Simulation summary

DFT-PBE run on Ag3Sn (space group Pm-3m), on the lattice of Pt3Sn finished: density of states within about 0.2 eV of the Fermi level = 0.269 states/eV per atom, mean Fermi velocity = 12.21 10⁵ m/s, shear modulus (Hill average) = 43.11 GPa, Young's modulus (Hill average) = 119.2 GPa, elastic constant C11 = 205.6 GPa, elastic constant C12 = 152.1 GPa; vs expt.: unstrained Ag3Sn (Pmmn): Young's modulus = 78.9 GPa (nanoindentation)
DFT-r2SCAN run on Nb2CP (space group P3m1) finished: density of states within about 0.2 eV of the Fermi level = 0.587 states/eV per atom, mean Fermi velocity = 3.889 10⁵ m/s